rev-vdW-DF2 gives the surface reaction Ni(CH2CHCH2)(CH2CHCH)_ads → Ni(CH2CHCH2)_ads + CH2CHCH_ads at the Al/Ni-terminated (110) surface of NiAl (remark: the saddle has no imaginary mode on a rigid slab) a Ni–C distance in the transition state, breaking bond of 2.72 angstrom, a net QTAIM charge on the adsorbate in the transition state of -1.88 e and a change in forward activation energy on including zero-point energy of -0.06 eV.